A missing Mo atom in Mo5Si3 (No. 140) (Mo(16k)) was studied in PBEsol + dilute-defect thermodynamics (remark: not checked against measurements), where its effective defect formation energy in the stoichiometric compound at low temperature equals 1.96 eV. Within PBEsol + dilute-defect thermodynamics, a missing Au atom in AuAl2 (No. 225) (remark: not checked against measurements) is found to have an effective defect formation energy in the stoichiometric compound at low temperature of 1.97 eV. Within PBEsol + dilute-defect thermodynamics, off-center Ca on Si's site in CaSi2 (R-3m) (the 6c Si site whose nearest neighbor is Si at 2.38 Å) (remark: not checked against measurements; a host atom left its site as it relaxed) is found to have an effective defect formation energy in the stoichiometric compound at low temperature of 4.09 eV. A Sc self-interstitial in Al3Sc (No. 221) (after kicking one aluminum atom out of its site) was studied in PBEsol + dilute-defect thermodynamics (remark: not checked against measurements; may not be converged with the cell's size), where its effective defect formation energy in the stoichiometric compound at low temperature equals 4.54 eV.